First-principles data

With ωB97X-D3(BJ), we obtain for the saddle point of the gas-phase CH3CH2SH + SiCl(OSiH3)3 → HCl + Si(OSiH3)3(SCH2CH3) reaction (singlet path; second reactant: a molecular model of a chloride; surface modeled: silica) a distance between the H and S atoms of the bond being broken of 1.37 Å, an order of the breaking hydrogen-sulfur bond from Mayer analysis of 0.84, a distance between the Si and Cl atoms of the bond being broken of 2.86 Å, an order of the breaking silicon-chlorine bond from Mayer analysis of 0.30, a forming H–Cl bond length of 2.06 Å and a Mayer bond order of the developing hydrogen–chlorine bond of 0.13.
With RPBE//r2SCAN+rVV10, we obtain for the reaction butanal → C4H7O* + H* (by C-H scission) on clean C54-TiSi2(001) (1.57 nm² supercell) (remark: r2SCAN+rVV10 missed its lab check on barriers; other bonds change too; the adsorbed molecule has a nearly broken bond; the slab has a lower form) an activation barrier from the adsorbed state of 0.85 eV.
Calculations on an O atom (bonded to 1 Ga and 2 Zn; 1.70 Å from the defect) at interstitial H (charge +1; as a hydroxyl; nearest metals Ga at 2.4 Å, Zn at 2.5 Å, Zn at 2.5 Å, Zn at 2.6 Å and Zn at 2.8 Å) in amorphous gallium-zinc oxide (1:2 Ga:Zn) with HSE06 on r2SCAN geometries (remark: such values missed their lab check; a learned potential made the glass; includes a lasting rearrangement of the glass) yield a nuclear quadrupole coupling constant C_Q of ¹⁷O of 3.93 MHz.
Calculations on charge-compensated Al/Sc co-doped polar orthorhombic ZrO2 (Pca2_1) with Al on 6.25% and Sc on 6.25% of cation sites and vacancies on 3.12% of O sites (σ = 0, single SQS configuration, Zr28Al2Sc2O62) with DFT (PBEsol) (remark: not checked against measurements; a more distorted form of the stress-free polar phase is lower) yield an a-axis lattice parameter of 5.224 Å, a b lattice parameter of 5.045 Å and a c-axis lattice constant of 5.070 Å.
Calculations on a surface Zr atom (bonded to 6 O; 1.3 Å below the adsorbate-free surface's top heavy atom) beside the adsorbed product of the step OH* + aniline → NHPh* + H2O on surface-hydroxylated m-ZrO2(-111) (4.5 OH_br/nm²) (adsorbed at a surface density of 0.75 × 10¹⁴ per cm²) with PBEsol ΔSCF on r2SCAN+rVV10 geometries (remark: its lab check passed, but had no case like this; its calibration, in a metal, may not carry over; the product may have lower forms; less sure for a transition metal in a compound) yield a Zr 3d5/2 core-electron binding energy (CEBE) from the adsorbate-free substrate's vacuum level on a scale anchored to one measured line of 186.14 eV.
With r2SCAN meta-GGA, we obtain for a PKA on the O sublattice of Al2O3 (corundum lattice, 190-atom box at 0 K, 35.7 eV transferred to an atom with 4 bonds to Al, knock-on direction roughly 3° from [0001], 49° from heading straight at a bonded atom, O atom 4.3 Å ahead lying 0.3 Å off the initial line of flight, single simulation) (remark: not checked against measurements) a stored energy E_stored of the displacement damage after structural relaxation of 11.46 eV.
With HSE06 hybrid DFT, we obtain for Se-site vacancy in a freestanding monolayer of the 1T polytype of HfSe2 (remark: a shallow level, mostly set by the cell's size; depends on the cell's size; such values missed their lab check) an E(+2/+1) - E_VBM of 0.84 eV, an E_CBM - E(+2/+1) of 0.53 eV, a (+2/+1) transition level referenced to vacuum of -5.30 eV, an E(+1/0) - E_VBM of 1.14 eV, an E_CBM - E(+1/0) of 0.22 eV and a (+1/0) transition level referenced to vacuum of -5.00 eV.
With ωB97M-V/SMD//B3LYP-D4, we obtain for water attack facilitated by H2SO4(aq) on the SiN_x model cluster SiF3-NHSiH3 with rupture of the Si–N bond (reactants plus 3 explicit H2O, preformed etchant complex conc. 1 M, associative mechanism) (remark: this method missed its lab check; no saddle was found, so a constrained structure stands in for it) a relative free energy of TS6 (Si-N scission, 25 °C, isolated reactants = 0) of 16.4 kJ/mol.
Calculations on gaseous Ir(C2H4)2⁻ (anion of: bis(ethylene)iridium) with ωB97M-V//ωB97X-D3(BJ) yield a multiplicity of the electronic ground state of 1.
Calculations on atomic oxygen adsorbed on the GaAs(110) surface with one OH on each topmost Ga atom and one H on each topmost As atom (adsorbate surface density 0.74 × 10¹⁸ m⁻²) with r2SCAN+rVV10 (remark: the surface is metastable, as it has a lower form; at best metastable, as a reacted form is lower in r2SCAN+rVV10; a bond of the surface opens) yield a Bader charge on the adsorbate (net, positive for electron loss) of -1.21 e, a vacuum level shift upon adsorption of 0.08 eV and an absolute Hirshfeld spin moment of the adsorbate of 0.00 μB.
Calculations on interstitial O in a non-crystalline In-Ga-Zn mixed oxide (In:Ga:Zn = 1:1:2 by moles of metal) (site with a peroxo group for q = 0, binding Ga (1.93 Å) and In (2.19 Å) through one O, In (2.07 Å) and Zn (2.20 Å) through the other) with HSE06 hybrid DFT (remark: a learned potential made the glass; not checked against measurements, and a related check on crystals missed; the RPA puts such levels lower in energy; one site in one model) yield an E_CBM - E(0/−2) of 0.93 eV.
With ωB97M-V/C-PCM//B3LYP-D4, we obtain for the aqueous cleavage of the Si-As bond of SiH2(OH)-AsH2 (a cluster model of arsenic-doped silicon) by water (microsolvated by 3 additional waters, in pure water, direct adduct-free channel) (remark: this method missed its lab check; in ωB97M-V/SMD it lies below a neighboring minimum, so is no barrier from that side) a G_rel of the 2nd TS (H transfer, 25 °C, reference: reactants at infinite separation) of 44.7 kJ/mol.
With harmonic transition-state theory on r2SCAN+rVV10//rev-vdW-DF2, we obtain for the reaction Sc(acac)* → Sc* + acac* on Al/Sc-terminated Al3Sc(111) (acac: acetylacetonate) (remark: the same calculation in rev-vdW-DF2 missed its lab check on barriers; an earlier saddle may be higher) a log10 k_f(200 °C) in s⁻¹ of -8.4, a log10 k_f(300 °C) in s⁻¹ of -4.8, a log10 k_f(400 °C) in s⁻¹ of -2.2 and a log10 of the reverse rate constant in s⁻¹ at 300 °C, per site at unit coverages of 8.0.
With r2SCAN+rVV10//rev-vdW-DF2, we obtain for the reaction Ru(Me-amd)* → Ru(CH3NC(CH3)NCH2)* + H* on Al-terminated RuAl(100) (Me-amd: N,N'-dimethylacetamidinate) (remark: this method puts whole depositions too far uphill) an energy of reaction with all species adsorbed separately of -0.26 eV.
Calculations on Ge–O bond cleavage in Ge(OH)3-OSiH3, a cluster model of oxidized SiGe, via acidic hydrolysis with H3O⁺ in aqueous solution (3 additional explicit water molecules, 1 M etchant, associative mechanism) with LC-ωPBE-D3(BJ)/SMD//B3LYP-D4 (remark: this method missed its lab check; the change with temperature is unreliable; probably too high, as the hydronium must stay beside the bond) yield a log10 of the reaction rate per bond in 1/s from the Eyring equation at 80 °C with 1 M etchant of 1.5 and a log10 of the reaction rate per bond in 1/s from the Eyring equation at 160 °C with 1 M etchant of 1.7.
With r2SCAN+rVV10 with HSE06 band edges, we obtain for B on Cd's site in wurtzite CdSe (P63mc) (with the pure elements as reservoirs) (remark: not checked against measurements) a ΔH_f (E_F = E_VBM + E_g/2) of 2.14 eV and a most stable charge state with the Fermi level at midgap of 1 e.
With r2SCAN meta-GGA, we obtain for W on Ti's site in Pb2ZrTiO6 (R3m) (remark: the spin is unsure) an unpaired-electron count n_unp at a net charge of +2 of 0.0, an unpaired-electron count n_unp at a net charge of +1 of 1, an unpaired-electron count n_unp at a net charge of 0 of 2, a m_loc(W), q = +1, PAW-sphere projection of 0.72 μB and a m_loc(W), q = 0, PAW-sphere projection of 1.29 μB.
With DFT (PBEsol), we obtain for the solute Mo on the (111) surface of Cu (Fm-3m) (unreconstructed, with the A step (close-packed, with a square microfacet), on the vicinal (557) surface with terraces 12.4 Å wide, one Mo per 7.6 Å of step) (remark: not checked against measurements) a step-edge binding energy E_b (most favourable terrace site to most favourable step site, positive for attraction to the step) of 0.22 eV, a shift in step-edge energy per unit length for terrace-to-step transfer of molybdenum of -29 meV/Å, a dilute-limit Boltzmann estimate of log10(best step site occupancy/best terrace site occupancy) at 25 °C of 3.7, a dilute-limit Boltzmann estimate of log10(best step site occupancy/best terrace site occupancy) at 200 °C of 2.3 and a dilute-limit Boltzmann estimate of log10(best step site occupancy/best terrace site occupancy) at 400 °C of 1.6.
With CCSD(T)//ωB97X-D3(BJ), we obtain for the gas-phase dissociation (CH2SiH3)2 → SiH3CH2CH2SiH2 + H (parent molecule: 1,4-disilabutane) (remark: not checked against measurements) a 0 K bond dissociation energy of 3.92 eV.
With DD-PBE0 on HSE06 geometries, we obtain for Cu on Ti's site in tetragonal SrTiO3 (I4/mcm) (charge -2, spin 1/2, about C1 symmetry, nucleus: O with 1 Ti at 1.82 Å, 1 Cu at 2.06 Å and 4 Sr at 2.56 to 2.91 Å, 2.06 Å from the atom with the most spin) (remark: some of the distortion may be the host's own) an isotropic ¹⁷O hyperfine constant A_iso of -22.3 MHz, an electron–nuclear dipolar coupling constant T for ¹⁷O (A∥ = A_iso + 2T) of -5.76 MHz, a ¹⁷O quadrupolar coupling constant C_Q of -1.27 MHz and a spin density integrated over the atom's Voronoi cell of 0.029 electrons.
With HSE06 hybrid DFT, we obtain for a missing Si atom close to the SiO2/Si(110) heterointerface (2.9 Å into the Si from interface 1, at a site bonded to 4 Si) (remark: one site in one model; this method missed its lab check) a vertical charge transition level above the Si VBM (charge 0 → -1) of 0.88 eV, an E_rel (q: 0 → -1, after the vertical transition) of 0.20 eV, a vertical charge transition level above the Si VBM (charge -1 → 0) of 0.51 eV, an E_rel (q: -1 → 0, after the vertical transition) of 0.17 eV and a mass-weighted distortion ΔQ (0/-1) of 2.4 amu^½ Å.
Calculations on the reaction [C6H5N]H* + Ru(EtCp)(dmpd) → [C6H5N]Ru(EtCp)* + Hdmpd (Ru(EtCp)(dmpd) = (2,4-dimethylpentadienyl)(ethylcyclopentadienyl)ruthenium) at a full inhibitor layer of aniline (bound by aniline → C6H6N* + ½ H2; 1.9 per nm²) on clean Ru(0001) surface (A = 1.57 nm², P = 10 Pa) with transition-state theory on optB88-vdW//r2SCAN+rVV10 (remark: not checked against measurements; with estimated vibrations) yield a decadic logarithm of the rate coefficient in s⁻¹ for reaction out of the adsorbed state at 250 °C of -3.5.
Calculations on the gas-phase reaction Hf(CH3O)(MeCp)2(CH3) + SiH3OH → Hf(OSiH3)(MeCp)2(CH3) + CH3OH (second reactant: a molecular model of a lone silanol, in its smallest model; surface modeled: silica) with ωB97X-D3(BJ) yield a reacting Hf-O bond length in reactant 1 of 1.95 Å, a Mayer bond order (MBO) of the reactive Hf–O bond in the first reactant of 1.03, a Hirshfeld partial charge on the Hf atom of the first reactant of 0.56 e, a R_H–O (reacting bond in reactant 2) of 0.96 Å and a BO_Mayer(H–O) of the reacting bond in reactant 2 of 0.94.
Calculations on a C atom (in C6H18HfN3; bonded to 3 H and N; C-N 1.45 Å; one of 5 alike) of the adsorbed product of the step O-H* + Hf(NMe2)4 → O-Hf(NMe2)3* + HNMe2 on a-InGaZnO4 with OH coverage of 6.9 nm⁻² (adsorbed at a surface density of 0.86 × 10¹⁴ per cm²) with r2SCAN on r2SCAN+rVV10 geometries (remark: one small patch, and a learned potential made the glass; the surface is metastable, as it has a lower form; the product may have lower forms) yield a net Bader charge of the carbon atom in the ground state of 0.39 e, a Bader charge of C with the core hole (hole charge included) of -0.76 e, a Bader electrons gained by the adsorbate upon core-hole creation (overestimates the charge transfer) of 0.11 and a full span of initial-state C 1s XPS shifts within the set of like atoms (highest − lowest) of 0.37 eV.
With r2SCAN+rVV10, we obtain for a shorted capacitor of wurtzite Al0.67Sc0.33N (0001) between Hf-ended HfN(111) electrodes (8 cation planes thick, ordered alloy with zigzag chains of the rarer cation, rock-salt HfN strained to fit the film, abrupt single-domain model, at the interface that the polarization points toward) (remark: not checked against measurements) an interplanar distance from the film's interfacial cation layer to the nearest electrode plane of 2.33 Å, an interface-plane rumpling on the electrode side of 0.03 Å, a net charge of the nearer electrode half by Bader partitioning, normalised to interface area of 3.64 e/nm², an avg. Bader charge, outermost film N of -2.24 e and a max. height of film N above the film's terminating cation layer of -0.42 Å.
With DD-r2SCAN, we obtain for germanium incorporated on the aluminum sublattice (GeAl) in 2H-AlN (energetically preferred configuration in each charge state) (remark: not checked against measurements) a defect relaxation volume in charge state -1 at E_F = E_VBM of 9.0 Å^3, a relaxation volume in charge state -1 with the Fermi level at the conduction band minimum of 2.0 Å^3, a change in formation energy per unit tensile biaxial strain in the (001) plane for charge state -1 with the Fermi level at the valence band maximum of -155 meV/% and a ∂E_form/∂ε for [100] uniaxial loading with free lateral relaxation, tensile strain positive, charge -1, Fermi energy at the VBM of -55 meV/%.
With r2SCAN meta-GGA, we obtain for the Σ59 (553)[1-10] symmetric tilt grain boundary in CsCl-type IrAl a largest cavity radius, center to nearest nucleus of 2.11 Å.
With rev-vdW-DF2//r2SCAN+rVV10, we obtain for the etch step (*Ge)2GeF2 + HF(g) → (*Ge)GeF3 + *GeH (HF breaking the Ge-Ge back bond; once the site has reacted with 1 F2) on Ge(111) with a monolayer of F (one on each outermost Ge atom) (1.25 nm² surface cell) (remark: not checked against measurements; an adsorbed atom starts beneath the surface; other bonds change too) a product energy relative to the separated reactants of 0.14 eV.
Calculations on the reaction Ga* + 3 F* + 2 N2H4(g) → Ga vacancy + GaF3(N2H4)2(g) at a top Ga atom (originally bonded to 3 F and 2 O) on F-terminated β-Ga2O3(010) (11.6 F/nm²) (1.37 nm² surface cell) with HSE06-D3(BJ)//r2SCAN+rVV10 (remark: not checked against measurements; the surface is metastable, as it has a lower form) yield an overall reaction energy per atom removed of 1.71 eV.
With PBE0-D3(BJ)//ωB97X-D3(BJ), we obtain for the gas-phase dissociative ionization e⁻ + TiHCl → TiCl + H⁺ + 2 e⁻ (remark: not checked against measurements) a thermochemical threshold E_th(0 K) of 16.28 eV.
With ωB97M(2)//PBE0-D3(BJ), we obtain for the gas-phase reaction [Al(NHtBu)3]2 → 2 Al(NHtBu)3 (remark: not checked against measurements) a Δ_dissH(298 K) of 222.1 kJ/mol.
With HSE06 hybrid DFT, we obtain for a defect pair of fluorine incorporated on the oxygen sublattice and a hydrogen interstitial defect (F_O–H_i) in cubic Y2O3 (Ia-3) (energetically preferred configuration in each charge state) (remark: not checked against measurements) a V_rel (q = 0) of 4.0 Å^3, a lower bound over defect orientations of the formation energy change per unit tensile biaxial strain in the (001) plane, defect charge 0 of -44 meV/%, a maximum dE_f/dε over defect orientations for biaxial tensile strain in the (001) plane, charge state 0 of -30 meV/%, a dE_f/dε for uniaxial stress ∥ [110] (ε > 0 in tension, q = 0, min. over orientations) of -27 meV/% and a dE_f/dε for uniaxial stress ∥ [110] (ε > 0 in tension, q = 0, max. over orientations) of -5 meV/%.